{"compound": "HgSnAs₂", "space_group": "I4̄2d, #122", "method": "r2SCAN", "rigidity modulus [GPa]": 26, "elastic modulus [GPa]": 66}
{"compound": "MnAl3N4", "space_group": "P3m1", "method": "r2SCAN", "rigidity modulus [GPa]": 95, "elastic modulus [GPa]": 246}
{"compound": "CuMnO₂", "space_group": "C2/m, #12", "method": "r2SCAN", "rigidity modulus [GPa]": 45, "elastic modulus [GPa]": 121}
{"compound": "LiSbO3", "space_group": "Pnna", "method": "r2SCAN", "rigidity modulus [GPa]": 71, "elastic modulus [GPa]": 177}
{"compound": "Na3SrCrW2ReO12", "space_group": "P1", "method": "r²SCAN+U", "rigidity modulus [GPa]": 102, "elastic modulus [GPa]": 251}
{"compound": "CuZnIn", "space_group": "Imma", "method": "r²SCAN+rVV10", "rigidity modulus [GPa]": 22, "elastic modulus [GPa]": 61}
{"compound": "Mn3Co8Si5", "space_group": "Pm-3m", "method": "r2SCAN", "rigidity modulus [GPa]": 128, "elastic modulus [GPa]": 326}
{"compound": "CdCo₃S₄", "space_group": "P3m1, #156", "method": "r²SCAN+rVV10", "rigidity modulus [GPa]": 26, "elastic modulus [GPa]": 68}
{"compound": "TiVN₂", "space_group": "I4₁/amd, #141", "method": "r2SCAN", "rigidity modulus [GPa]": 184, "elastic modulus [GPa]": 452}
{"compound": "GaMoO4", "space_group": "I41md", "method": "r²SCAN+U", "rigidity modulus [GPa]": 105, "elastic modulus [GPa]": 271}
{"compound": "Nb₆VGe", "space_group": "Pm3̄, #200", "method": "r2SCAN", "rigidity modulus [GPa]": 83, "elastic modulus [GPa]": 215}
{"compound": "VO₂F", "space_group": "Cc, #9", "method": "r2SCAN", "rigidity modulus [GPa]": 29, "elastic modulus [GPa]": 68}
{"compound": "Pm3Sc3Tl2C2", "space_group": "R-3m", "method": "r2SCAN", "rigidity modulus [GPa]": 66.8, "elastic modulus [GPa]": 159}
{"compound": "CdNiO₂", "space_group": "R3̄m, #166", "method": "r²SCAN+U", "rigidity modulus [GPa]": 71, "elastic modulus [GPa]": 188}
{"compound": "WRe₂C₂", "space_group": "P6₃/mmc, #194", "method": "r2SCAN", "rigidity modulus [GPa]": 284, "elastic modulus [GPa]": 694}
{"compound": "Ca₂TeBr₂", "space_group": "P3̄m1, #164", "method": "r²SCAN+rVV10", "rigidity modulus [GPa]": 13, "elastic modulus [GPa]": 32}